## Ag(111)/KLaO2(0001) junction
r²SCAN+rVV10 results
remark: this method failed a lab check: work of separation
work of separation: 0.370 J/m²